Calculated properties

When Ba2ZnAsBi [P21/m] is calculated with SevenNet-0 (machine-learned potential), the B0 is 26 GPa.
When hexagonal MnIr3 intermetallic [P63/mmc] is calculated with PET-OMat-S (machine-learned potential) (remark: not the ground state), the B0 is 209 GPa.
We ran GGA-PBEsol on RhCo [I41/amd] and found that its B0 is 226 GPa.
We ran MACE-MPA-0 (machine-learned potential) on WCo8 [I4/mmm] and found that its B0 is 219 GPa.
We ran PET-OMAD-S (machine-learned potential) on tetragonal Ca6HfS2Se6 [I4/mmm] and found that its B0 is 46 GPa.
When orthorhombic TiAg4 intermetallic [Immm] is calculated with r²SCAN, the B0 is 114 GPa.
We ran GGA-PBEsol on monoclinic GeN8Si4Sn [Pm] and found that its B0 is 199 GPa.
When monoclinic iridium cobalt germanide Ir2CoGe4 [C2/m] is calculated with GGA-PBEsol, the B0 is 138 GPa.
We ran Stillinger-Weber (force field) on ZnHg3Se4 [Cm] and found that its B0 is 56 GPa.
We ran HSE on orthorhombic cesium palladium selenide Cs2PdSe2 [Immm] and found that its B0 is 27 GPa.
When trigonal Be8O7Se [P3m1] is calculated with GGA-PBEsol, the B0 is 179 GPa.
When rhombohedral Mg4Au3In intermetallic [R-3m] is calculated with GGA-PBEsol, the B0 is 77 GPa.